Computed values

## LaMnCo₂ (R3̄m)
DFT (r2SCAN) results
energy of formation: 0.09 eV/atom

## MnOF (Pm)
r²SCAN+U results
energy of formation: -2.35 eV/atom

## La₂Pt₅Cu₅ (Pmmm)
DFT (r2SCAN) results
energy of formation: -0.69 eV/atom

## La₄PdGa₃ (Pmm2)
DFT (r2SCAN) results
energy of formation: -0.69 eV/atom

## MnOCl₃ (P4₂/mnm)
r²SCAN+U+rVV10 results
energy of formation: -0.79 eV/atom

## TlAg₂InSe₄ (I4̄)
r²SCAN+rVV10 results
energy of formation: -0.35 eV/atom

## Bi3InMo2O12 (C2/c)
DFT (r2SCAN) results
energy of formation: -1.82 eV/atom

## Tm₃GaO₆ (Cmc2₁)
DFT (r2SCAN) results
energy of formation: -3.54 eV/atom

## Mg₄ZnIn₅ (P1̄)
DFT (r2SCAN) results
energy of formation: -0.08 eV/atom

## Rb₃Pb₂NpS₆ (C2/m)
r²SCAN+rVV10 results
energy of formation: -1.28 eV/atom

## Mg₆PtZn₅ (P2/m)
DFT (r2SCAN) results
energy of formation: -0.24 eV/atom

## NaCuCoF₅ (P1̄)
r²SCAN+U results
energy of formation: -2.30 eV/atom

## Tl2Nb3TeS6 (P-62m)
DFT (r2SCAN) results
energy of formation: -1.01 eV/atom

## Cs₃RhO₃ (Cmcm)
r²SCAN+rVV10 results
energy of formation: -1.28 eV/atom

## AuSn₃Sb₂ (Immm)
r²SCAN+rVV10 results
energy of formation: 0.07 eV/atom

## Cs₃VBr₇ (P4/mbm)
r²SCAN+U+rVV10 results
energy of formation: -1.52 eV/atom

## Y₁₀Sn₃Te₃ (P6̄2m)
DFT (r2SCAN) results
energy of formation: -0.99 eV/atom

## VMnRuSi (F4̄3m)
DFT (r2SCAN) results
energy of formation: -0.54 eV/atom

## WMoTe₃Se (P6̄m2)
r²SCAN+rVV10 results
energy of formation: -0.28 eV/atom

## FeCr₂V₃(PO₄)₆ (P1)
r²SCAN+U results
energy of formation: -2.42 eV/atom

## Sc₂Mg₂Co (I4/mmm)
DFT (r2SCAN) results
energy of formation: -0.19 eV/atom

## CH₅ClN₆ (P2₁/c)
r²SCAN+rVV10 results
energy of formation: -0.09 eV/atom

## Sr₂Ni₃Sn₅ (Ibam)
DFT (r2SCAN) results
energy of formation: -0.42 eV/atom

## Zr₂NiIr (Pmn2₁)
DFT (r2SCAN) results
energy of formation: -0.73 eV/atom